Calculated properties

[r2SCAN+U] CrV3P6O24 in R3: Curie temperature = 7.9 K, T_MFA = 10 K, Weiss temperature = 10 K, energy width of the spin-wave spectrum = 2.3 meV
[r2SCAN+U+rVV10] CrCo2KCl8 in R-3: Curie temperature = 48 K, T_MFA = 84 K, Weiss temperature = -77 K, energy width of the spin-wave spectrum = 21 meV, spin wave stiffness D = 80 meV Å², magnetic exchange stiffness (Aex) = 0.34 pJ/m
[r²SCAN] Pt3Pd5 in I-4m2: Curie temperature = 198 K, T_MFA = 255 K, Weiss temperature = 254 K, energy width of the spin-wave spectrum = 627 meV
[r2SCAN+U] Ni2Ba2ClF7 in P21/m: Curie temperature = 72 K, T_MFA = 153 K, Weiss temperature = -156 K
[r2SCAN+U] Na2Cu(OH)4 in Pna21: Curie temperature = 12 K, T_MFA = 21 K, Weiss temperature = 21 K, energy width of the spin-wave spectrum = 21 meV, spin wave stiffness D = 23 meV Å², magnetic exchange stiffness (Aex) = 0.09 pJ/m
[r²SCAN] Ba2MgPtO6 in Fm-3m: Curie temperature = 232 K, T_MFA = 305 K, Weiss temperature = 305 K, energy width of the spin-wave spectrum = 117 meV
[r2SCAN+U] Ag3CrF6 in R-3c: Curie temperature = 1.1 K, T_MFA = 1.4 K, Weiss temperature = 1.4 K, energy width of the spin-wave spectrum = 0.42 meV, spin wave stiffness D = 1.3 meV Å², magnetic exchange stiffness (Aex) = 0.01 pJ/m
[r2SCAN+U] MoLiNaF6 in C2/c: Curie temperature = 0.53 K, T_MFA = 0.72 K, Weiss temperature = 0.72 K, energy width of the spin-wave spectrum = 0.30 meV, spin wave stiffness D = 0.77 meV Å², magnetic exchange stiffness (Aex) = 0.01 pJ/m